Simulation summary

Task: estimate the rev-vdW-DF2 result for NH2NH adsorbed on Mo/N-terminated β-Mo2N(001).
Answer: smallest bond length between N of the adsorbate and Mo of the surface 2.17 Å, r(N–H) within the adsorbate 1.03 Å and r(N–N) within the adsorbate 1.46 Å

Q: What does rev-vdW-DF2 give for NH2 on CH2CHCH2-precovered Mo(110) (1.8 CH2CHCH2/nm²) (1.12 nm² cell)?
A: The smallest bond length between N of the adsorbate and Mo of the surface is 2.17 Å and the longest N-H bond length in the adsorbate is 1.03 Å.